DFT results

[DFT (r2SCAN)] an extra Br atom in amorphous Ru50Ta50, mean over cells, most stable site half filled in equilibrium with ideal Br2 gas (remark: not checked against measurements; a site's energy may be too low, if the glass itself settled; a most stable site has a host atom moved to another place, and a lower one may have been missed; a learned potential made the glass): log₁₀(p/bar) of the gas at 25 °C = 66.2, log₁₀(p/bar) of the gas at 100 °C = 54.8, log₁₀(p/bar) of the gas at 400 °C = 34.5
[DFT (r2SCAN)] excess helium atom in a-Ru50Ta50, mean over cells, most stable site half filled in equilibrium with ideal He gas (remark: not checked against measurements; a site's energy may be too low, if the glass itself settled; a learned potential made the glass): log₁₀(p/bar) of the gas at 25 °C = 52.3, log₁₀(p/bar) of the gas at 100 °C = 43.0, log₁₀(p/bar) of the gas at 400 °C = 26.6
[PBEsol on rescaled r2SCAN geometries] an extra Ar atom in amorphous WSi2, mean over cells, most stable site half filled in equilibrium with ideal Ar gas (remark: not checked against measurements; a site's energy may be too low, if the glass itself settled; a cell of the glass isn't fully settled; a most stable site has a host atom moved to another place, and a lower one may have been missed; a learned potential made the glass): log₁₀(p/bar) of the gas at 25 °C = 78.4, log₁₀(p/bar) of the gas at 100 °C = 64.0, log₁₀(p/bar) of the gas at 400 °C = 38.5